Task: estimate the r²SCAN+rVV10 result for bismuth incorporated on the selenium sublattice in Ga$_3$InSeTe$_3$ (P3m1, #156) (on 1 of 4 sublattice sites) (remark: doubtful: the moment doesn't fit the electron count, so bands are partly filled on this k-mesh).
Answer: net spin magnetisation per cell 0.556 μB and largest on-site spin moment 0.049 μB

Q: What does r2SCAN give for platinum incorporated on the iron sublattice in R-phase bismuth ferrite (on 1 of 8 sublattice sites)?
A: The net spin magnetisation per cell is 4 μB and the largest on-site spin moment is 3.881 μB.

Task: estimate the HISS result for a neutral copper self-interstitial in CuMn$_5$S$_8$ (F$\bar{4}$3m, #216) (supercell size: 28 atoms) (remark: doubtful: the run may have ended in a false, metastable or unconverged electronic or spin state).
Answer: net spin magnetisation per cell 19 μB

Q: What does r2SCAN give for niobium incorporated on the tin sublattice in Ruddlesden-Popper barium orthostannate (on 1 of 5 sublattice sites)?
A: The net spin magnetisation per cell is 1 μB and the largest on-site spin moment is 0.534 μB.